Calculated properties

When Al on La's site in hexagonal La2O3 [P-3m1] (charge -1, spin 1/2, about Cs symmetry, nucleus: La with 7 O at 2.35 to 2.70 Å, 8.62 Å from the atom with the most spin) is calculated with PBEsol on HSE06 geometries (remark: hardly checked against measurements for such a metal; the cell is far too small for this state; the orbital term is left out, and may be large; the isotropic part lacks core polarization), the ¹³⁹La Fermi contact hyperfine coupling is 15.0 MHz and the lanthanum-139 axial hyperfine parameter b (with A∥ = a + 2b) is -0.30 MHz.
We ran r2SCAN ΔSCF on a Ga atom (neighbours O at 1.86, 1.88, 1.94 and 2.17 Å; H at 1.64 Å; nearest metal Ga at 3.00 Å; 1.64 Å from the defect) at an O vacancy holding one H (charge -1; as H on metal; the missing O was bonded to 1 In and 2 Ga; nearest metals In at 1.8 Å, Ga at 1.8 Å, Ga at 2.4 Å, Ga at 3.2 Å and Ga at 3.3 Å) in amorphous In-Ga-Zn oxide (In:Ga:Zn = 1:4:1) (remark: not checked against measurements; a learned potential made the glass; metals trap two of the electrons, and in HSE06 such forms are almost never as stable as charge +1; without the cell's charged background, about 0.2 eV higher per unit of positive charge) and found that its Ga 2p chemical shift in binding energy, referenced to the average of all Ga sites in the defect-free film is -0.52 eV.
When Li-Si co-doped wurtzite GaN with 12.5% Li and 25% Si on the cation sites (zero stress, one Ga30Si12Li6N48 SQS supercell, coherent switching path through the planar layered-hexagonal structure) is calculated with r2SCAN meta-GGA (remark: the same calculation in r2SCAN+rVV10 missed its lab check; real films switch at far lower fields), the ideal coercive field from the steepest point of the switching energy profile, forward is 45.7 MV/cm and the backward intrinsic coercive field (maximum-slope estimate from the switching path) is 52.6 MV/cm.
We ran r2SCAN molecular dynamics on one impact of a neutral 25 eV Kr atom on clean Si(100)-p(2×2) asymmetric-dimer surface after addition of 13.5 F/nm² (normal incidence, aimed 0.1 Å from the highest Si atom, on a line passing 1.30 Å from F 0.8 Å above the top and 1.50 Å from F 0.6 Å above the top, slab at 0 K, at the moment of greatest force on the projectile) (remark: the slab is thin for this impact; one trajectory, not a mean) and found that its depth of the projectile relative to the highest host atom (positive below, negative above) is -1.58 angstrom.
When the reaction AsH3(g) + Cl* → AsH2* + HCl(g) (exchange with a surface group; the molecule's H atom bonds to the surface group's Cl atom, and the rest of the molecule stays on the surface) at a surface Ga atom on GaP(110) slab, otherwise clean (H adsorbed on a neighboring P atom, simulation cell of 1.25 nm²) is calculated with HSE06-D3(BJ)//r2SCAN+rVV10 (remark: its k-points omit Γ, so the gap may be too wide), the slab LUMO energy relative to vacuum after the reaction step (any gaseous product removed) is -3.76 eV.
When a surface Zr atom (bonded to 6 O, and to C and F of the adsorbate; 1.3 Å below the adsorbate-free surface's top heavy atom) beside intact adsorbed hexafluorobutadiene on bare (-111) surface of monoclinic ZrO2 (adsorbate coverage of 0.75 per nm²) is calculated with HSE06 ΔSCF on r2SCAN+rVV10 geometries (remark: its lab check passed, but had no case like this; its calibration, in a metal, may not carry over; at best metastable, as a reacted form is lower; less sure for a transition metal in a compound), the binding energy E_b of the zirconium 3d5/2 level with respect to the vacuum level of the surface without adsorbates (calibrated to one measured line) is 186.47 eV.
When Ni at the coincidence boundary between Ru (0001) and WC-prototype TaN (0001) terminated by Ta (Γ = 1/1.01 atoms/nm², 16:13 interface supercell, twisted by 13.9°, TaN lattice strained 2.2% and 2.2%) is calculated with r2SCAN meta-GGA (remark: not checked against measurements; an idealized interface, with no sites tried inside the TaN), the solute segregation energy to the lowest-energy site from a substitutional site in bulk Ru (negative if bound) is -0.73 eV.
We ran TASK on C on Si's site near the interface of SiO2 on the polar faces of 4H-SiC (model 3) (5.1 Å into the amorphous SiO2 from interface 1, the Si face, (0001), of 4H-SiC against SiO2, at a site bonded to 4 O) (remark: one site in one model; shallow levels aren't counted) and found that its charge state stable throughout the bandgap of 4H-SiC is 0.00 e.
When Ga diffusion by exchange with a vacancy in HfN [Fm-3m, #225] (Hf-site substitutional–vacancy pair, vacancy also on the Hf site) is calculated with optB86b-vdW on r2SCAN geometries (remark: the same calculation in r2SCAN missed its lab check), the Q at fixed vacancy concentration is 3.28 eV.
We ran r2SCAN + one-dimensional multiphonon theory with HSE06 coupling on an As dopant on a N site in wurtzite AlN (spin state with total moment 1 μB for defect charge +1 and 0 μB for defect charge 0) (remark: from an extrapolated curve; such values missed their lab check badly, and real capture can be far faster) and found that its hole capture cross section by direct multiphonon emission at 300 K for the defect in charge state 0 is 2.3e-14 cm².
When InMe3 adsorbed on α-cristobalite SiO2(101) with 4.9 OCH3 per nm² (coverage 0.61 per nm², intact) is calculated with r2SCAN+rVV10 (remark: at best metastable, as a reacted form is lower in r2SCAN+rVV10), the deformation energy of the surface is 0.21 eV, the adsorbate contribution to the deformation energy is 0.06 eV, the adsorbate-surface interaction energy relative to the deformed fragments is -1.05 eV and the nonlocal dispersion component of E_ads is -0.42 eV.
When an O atom (neighbours Ga at 1.95 Å (which has 3 O), In at 2.14 Å (5 O), In at 2.15 Å (6 O), In at 2.36 Å (6 O); 3.03 Å from the defect) at an O vacancy holding one H (charge +1; as H on metal; the missing O was bonded to 1 In, 1 Ga and 2 Zn; nearest metals Ga at 1.9 Å, Zn at 2.3 Å, In at 2.5 Å, Zn at 2.6 Å and Ga at 3.2 Å) in a-InGaZnO (In:Ga:Zn = 3:2:1) is calculated with r2SCAN ΔSCF (remark: not checked against measurements; a learned potential made the glass; includes a lasting rearrangement of the glass; without the cell's charged background, about 0.2 eV higher per unit of positive charge), the O 1s chemical shift in binding energy, referenced to the average of all O sites in the defect-free film is 0.77 eV.